| crystal | system | functional | remark | result |
|---|---|---|---|---|
| clean W(110) | reaction Hf(NMe2)4 → C8H23HfN4* + H* (by C-H scission; Hf(NMe2)4 = tetrakis(dimethylamido)hafnium) at a full inhibitor layer of imidazole (bound by imidazole → C3H3N2* + ½ H2; 6.1 per nm²), less one molecule per cell,, simulation cell cross-section 1.48 nm² | optB88-vdW//r2SCAN+rVV10 | not checked against measurements; a product has no bond to the surface, and might desorb; the inhibitors move aside, over an unknown barrier | reaction energy (from the separated reactants to the adsorbed products) -0.29 eV |
| amorphous Ta₂O₅ with 4.7 OH per square nanometre, following O-H* + MoO₂Br₂ → O-MoO₂Br* + HBr | H2 adsorbed, simulation cell cross-section 1.27 nm² | rev-vdW-DF2//r2SCAN+rVV10 | not checked against measurements; one patch of a glass that a learned potential made; the precursor's own reaction is doubtful; the reference surface relaxed to a lower form; the slab has a lower form | molecular adsorption energy (negative if bound) -0.10 eV |
| bare TiN(100) | H2 adsorbed on a full inhibitor layer of hexafluoroacetylacetone (enol) (bound by Hhfac → C5HO2F6* + ½ H2; 2.8 per nm²), 1.78 nm² cell | RPBE//r2SCAN+rVV10 | r2SCAN+rVV10 missed its lab check on layers' densities and losses | molecular adsorption energy (negative if bound) 0.16 eV |
| clean Ru(0001) | reaction Ru(EtCp)2 → C14H17Ru* + H* (by C-H scission; Ru(EtCp)2 = bis(ethylcyclopentadienyl)ruthenium) at a full inhibitor layer of phenylphosphonic acid (bound by PhPO3H2 → PC6H6O3* + ½ H2; 1.9 per nm²), simulation cell cross-section 1.57 nm² | r2SCAN+rVV10 | - | Bader charge of the reacting Ru atom at the transition state 0.12 e; Bader charge of the reacting C atom at the transition state -0.25 e; Bader charge of the reacting H atom at the transition state -0.03 e |
| clean Co(0001) | reaction HfCp2Cl2 → Hf(C5H5)2Cl* + Cl* (HfCp2Cl2 = dichlorobis(cyclopentadienyl)hafnium), surface cell area 0.84 nm², p = 10 Pa | transition-state theory on optB88-vdW//r2SCAN+rVV10 | r2SCAN+rVV10 missed its lab check on sticking probabilities; a higher saddle may lie on the way; crowded by its periodic images; the adsorbed molecule has a nearly broken bond | log10 of the rate constant of the reaction from the adsorbed state in s⁻¹ (250 °C) 10.8 |
| amorphous MoO3 with 4.1 OH per nm² (a model of molybdenum's native oxide), carrying the product of MoOCl4 → MoOCl3* + Cl* | reaction MoOCl3* + H2 → MoHOCl2* + HCl, surface cell area 1.46 nm², p = 10 Pa | transition-state theory on HSE06-D3(BJ)//r2SCAN+rVV10 | not checked against measurements; a higher saddle may lie on the way; a lower path may exist; one patch of a glass that a learned potential made; the precursor's own reaction is doubtful | log10 of the net rate per site in s⁻¹, ignoring competing reactions (150 °C) -13.5; log10 of the net rate per site in s⁻¹, ignoring competing reactions (250 °C) -10.5; log10 of the net rate per site in s⁻¹, ignoring competing reactions (350 °C) -8.4; log10 of the net rate per site in s⁻¹, ignoring competing reactions (450 °C) -6.9 |
| monoclinic HfO₂(001) after amination to coverages of 3.8 nm⁻² bridging NH₂ and 3.8 nm⁻² bridging OH | MoO2Cl2 adsorbed, simulation cell cross-section 1.06 nm² | r2SCAN+rVV10 | the slab has a lower form | shortest distance from the molecule's Mo to the surface's O 1.98 Å; shortest distance from the molecule's Cl to the surface's Hf 2.71 Å; shortest distance from the molecule's Cl to the surface's H 2.44 Å; elongation of the molecule's most stretched Mo-Cl bond on adsorption 17 %; net Bader charge of the adsorbed molecule -0.25 e |
| hydrogen-passivated Si₀.₅Ge₀.₅(100)-(2×1) surface with a single H on every dimer atom | reaction Ge-H* + MoCl5 → Ge-Cl* + MoHCl4, surface cell area 1.22 nm², p = 10 Pa | transition-state theory on r2SCAN+rVV10 | this method missed its lab check on sticking probabilities; one random arrangement of the alloy; with estimated vibrations | log10 of the net rate per site in s⁻¹, ignoring competing reactions (150 °C) 1.0; log10 of the net rate per site in s⁻¹, ignoring competing reactions (250 °C) 0.7; log10 of the net rate per site in s⁻¹, ignoring competing reactions (350 °C) 0.5; log10 of the net rate per site in s⁻¹, ignoring competing reactions (450 °C) 0.4 |
| amorphous Al₂O₃ with 7.2 × 10¹⁴ F atoms/cm² | reaction F* + HfCl4 → Cl* + HfFCl3 at a full inhibitor layer of aniline (bound by aniline → aniline*; 0.9 per nm²), surface cell area 1.11 nm², p = 10 Pa | transition-state theory on optB88-vdW//r2SCAN+rVV10 | not checked against measurements; in the adsorbed product the ligand only bridges to the surface; one patch of a glass that a learned potential made; the slab has a lower form; with estimated vibrations | log10 of the net rate per site in s⁻¹, ignoring competing reactions (150 °C) 3.2; log10 of the net rate per site in s⁻¹, ignoring competing reactions (250 °C) 4.0; log10 of the net rate per site in s⁻¹, ignoring competing reactions (350 °C) 4.0 |
| clean Cu(111) | reaction CoCp(CO)2 → Co(C5H5)(CO)* + CO* (CoCp(CO)2 = dicarbonyl(cyclopentadienyl)cobalt) at a full inhibitor layer of acetylacetone (enol) (bound by Hacac → C5H7O2* + ½ H2; 2.7 per nm²), less one molecule per cell,, surface cell area 1.48 nm², p = 10 Pa | transition-state theory on r2SCAN+rVV10 | not checked against measurements; an unconfirmed saddle; the inhibitors move aside, over an unknown barrier; the product can fall back, so it assumes a further step that takes 1 s; with estimated vibrations | log10 of the net rate per site in s⁻¹, ignoring competing reactions (150 °C) 2.5; log10 of the net rate per site in s⁻¹, ignoring competing reactions (250 °C) 0.5; log10 of the net rate per site in s⁻¹, ignoring competing reactions (350 °C) -1.7 |
| Cu2O(100) with 5.6 bridging OH per nm² (a model of copper's native oxide), carrying the product of O-H* + CoCp2 → O-Co(C5H5)* + CpH | reaction Co(C5H5)* + H2 → CoH* + CpH, surface cell area 1.43 nm², p = 10 Pa | transition-state theory on r2SCAN+rVV10 | not checked against measurements; a bond of the adsorbed molecule is much longer than in the gas; a spin crossing wasn't calculated; the precursor's own reaction is doubtful | Arrhenius activation energy of the reaction from the adsorbed state (250 °C) 0.57 eV; log10 of the prefactor of the reaction from the adsorbed state in s⁻¹ (250 °C) 12.7; log10 of the rate constant of the reaction from the adsorbed state in s⁻¹ (250 °C) 7.2 |
| clean Rh(111) | reaction Hf(NMe2)4 → Hf(NMe2)3* + NMe2* (Hf(NMe2)4 = tetrakis(dimethylamido)hafnium), surface cell area 0.99 nm², p = 10 Pa | transition-state theory on rev-vdW-DF2//r2SCAN+rVV10 | this method missed its lab check on sticking probabilities; crowded by its periodic images; its electronic state is in doubt; r2SCAN+rVV10's magnetism here may be an artefact; with estimated vibrations | log10 of the rate constant of the reaction from the adsorbed state in s⁻¹ (250 °C) 6.0 |